Compound & Space group & System & Functional & Remark & Result & measured \\
\hline
TiNi$_5$ & Cmmm, orthorhombic & (010) slab, 10.5-Å-thick slab & DFT (r2SCAN) & - & electronic DOS in a window of about ±0.2 eV centered on the Fermi energy 1.085 states/eV per atom & - \\
MnPd & P4/mmm, tetragonal & - & DFT-PBEsol & not the ground state & electronic DOS in a window of about ±0.4 eV centered on the Fermi energy 0.554 states/eV per atom; spin polarization P close to the Fermi level -45.02 %; largest on-site spin moment 3.848 μB; magneto-crystalline anisotropy energy per atom (positive values indicate an easy axis) 0.001 meV per atom; magnetocrystalline anisotropy energy density (positive for an easy axis) 0.010 MJ/m³; orbital contribution to the magnetic moment of the most magnetic element 0.009 μB & MnPd (CuAuI type, P4/mmm): ordered moment = 4.4 μB (for Mn, 298 K, neutron diffraction) \\
V$_2$NiAu & P4/mmm, tetragonal & Va$_\text{Ni}$[0], periodic cell with 32 atoms & hybrid DFT (HSE06) & - & electronic DOS in a window of about ±0.4 eV centered on the Fermi energy 0.644 states/eV per atom & - \\
CrIn$_2$Se$_4$ & Imma, orthorhombic & In$_\text{Cr}$[0], 28-atom supercell, referenced to the pure elements & DFT-PBEsol & - & formation energy 0.09 eV & - \\